Crystal  Symmetry  System  Method  Remark  Result
h-BN  P6_3/mmc  Re_B  r²SCAN+rVV10  the spin is unsure  local magnetic moment on the Re atom in charge state -1, within its PAW sphere 0.78 μ_B
α-quartz SiO2  P3_221  Re_Si  r2SCAN meta-GGA  the spin is unsure  local magnetic moment on the Re atom in charge state +1, within its PAW sphere 1.49 μ_B; local magnetic moment on the Re atom in charge state 0, within its PAW sphere 0.82 μ_B; local magnetic moment on the Re atom in charge state -1, within its PAW sphere 1.65 μ_B; local magnetic moment on the Re atom in charge state -2, within its PAW sphere 2.29 μ_B
hexagonal La2O3  -  Re_La  r2SCAN meta-GGA  the spin is unsure  local magnetic moment on the Re atom in charge state -4, within its PAW sphere 1.78 μ_B
tetragonal ZrO2  -  Re_Zr  r2SCAN meta-GGA  the spin is unsure  local magnetic moment on the Re atom in charge state +1, within its PAW sphere 1.60 μ_B; local magnetic moment on the Re atom in charge state 0, within its PAW sphere 0.84 μ_B
zinc-blende SiC  -  Re_Si  r2SCAN meta-GGA  the spin is unsure  local magnetic moment on the Re atom in charge state 0, within its PAW sphere 0.88 μ_B